First-principles data

compound & symmetry & system & theory & density of states within about 0.4 eV of the Fermi level [states/eV per atom] & spin polarisation near the Fermi level [%] & largest spin moment on one atom [μB] \\
\hline
CoPd4 & I4/mmm & spins parallel & r²SCAN & 1.093 & -40.10 & 2.223 \\